First-principles data

When the removal of one chlorine atom from an isolated NbFCl2 molecule to leave NbFCl is calculated with CCSD(T)//ωB97X-D3(BJ) (remark: not checked against measurements), the energy required to break the bond at T = 0 K is 4.36 eV.
We ran ωB97M-V//ωB97X-D3(BJ) on the gas-phase dissociation SiH2(iPr) → SiH2 + iPr (remark: not checked against measurements) and found that its energy required to break the bond at T = 0 K is 2.31 eV.